Calculated properties

At the HSE level, Sn substituting for Pt in Ca2PtNiN (P4/mmm) (1 in 6) shows a ΔE_sub of 1.3 eV.